Calculated properties

HSE06 run on ordered Mg₀.₅Zn₁.₅SnO₄ [Imm2, #44], neutral Vac_Zn defect (6-fold site), 28-atom cell, μ_i = μ_i(pure element) (remark: doubtful: it includes the strain energy of another functional's geometry) finished: formation enthalpy = 6.68 eV
PBEsol run on Au₇Ag₃ [P-1, #2], neutral Vac_Au defect (site 2 of 4), supercell of 30 atoms, under silver-rich conditions finished: formation enthalpy = 0.85 eV
PET-OMat-S+D3(BJ) (machine-learned potential) run on TiSnS₂Se₂ [P-3m1, #164], neutral Vac_Se defect, 54-atom cell, μ_i = μ_i(pure element) finished: formation enthalpy = 1.16 eV
WC run on Ba₂ZnGa₄Si₃ [P-4m2, #115], neutral Vac_Si defect (5-fold site), 30-atom cell, μ_i = μ_i(pure element) (remark: doubtful: it includes the strain energy of another functional's geometry) finished: formation enthalpy = 1.32 eV
r²SCAN+rVV10 run on HfNiAl5 [P4/mmm], neutral Ni vacancy, 28-atom cell, from the pure elements finished: formation enthalpy = 2.30 eV
r2SCAN run on ZrRhAs [P31m, #157], neutral As_Rh defect, 27-atom cell, μ_i = μ_i(pure element) finished: formation enthalpy = 2.39 eV
PET-OMat-S (machine-learned potential) run on SnGe [P-1], neutral Ge vacancy (site 3 of 3), 24-atom cell, Ge-rich finished: formation enthalpy = 1.45 eV
SevenNet-l3i5 (machine-learned potential) run on SrPdGe₃ [I4mm, #107], neutral Xeᵢ defect, 25-atom cell, μ_i = μ_i(pure element) finished: formation enthalpy = 4.84 eV
PET-OMat-S (machine-learned potential) run on Ti₂Ir₂CoCuAl₂ [P-4m2, #115], neutral Cu_Al defect, 32-atom cell, μ_i = μ_i(pure element) finished: formation enthalpy = 1.49 eV
TM run on barium bismuth oxyborate (BaBiBO₄) [P-1, #2], neutral Vac_B defect, 28-atom cell, μ_i = μ_i(pure element) (remark: doubtful: it includes the strain energy of another functional's geometry) finished: formation enthalpy = 8.83 eV
PBEsol run on ZnCr2Te4 [Fd-3m], neutral Zn vacancy, 28-atom cell, from the pure elements finished: formation enthalpy = 0.74 eV
r2SCAN run on ordered Sn₀.₅Si₂.₅N₄ [Pm, #6], neutral Vac_Si defect (site 2 of 5), 28-atom cell, μ_i = μ_i(pure element) finished: formation enthalpy = 8.04 eV
PET-OMAD-S (machine-learned potential) run on Ti₅P₃ [P6₃/mcm, #193], neutral Vac_P defect, supercell of 32 atoms, under phosphorus-rich conditions finished: formation enthalpy = 4.12 eV
rev-vdW-DF2 run on ordered TaW₂.₅Mo₀.₅ [Pbam, #55], neutral Vac_W defect (site 1 of 3), 32-atom cell, μ_i = μ_i(pure element) (remark: doubtful: it includes the strain energy of another functional's geometry) finished: formation enthalpy = 3.89 eV
LDA run on elpasolite K₂LiAlH₆, neutral Vac_K defect, 40-atom cell, μ_i = μ_i(pure element) (remark: doubtful: it includes the strain energy of another functional's geometry) finished: formation enthalpy = 3.40 eV
PBEsol run on Y₃Rh₂AuIn₃ [P31m, #157], neutral Vac_Rh defect, 27-atom cell, μ_i = μ_i(pure element) finished: formation enthalpy = 1.60 eV